Computed values

Crystal  Symmetry  Theory  Atomic volume [A^3/atom]
TaNbIr2  P4/mmm  optB88-vdW  16.0